Calculated properties

Task: estimate the HSE06+D3 result for monoclinic Ga2InTe3 (C2/m).
Answer: theoretical minimum direct band gap 1.655 eV

Task: estimate the rVV10 result for monoclinic Sc2S2Te (Cm).
Answer: atomic volume 24.0 Å³ per atom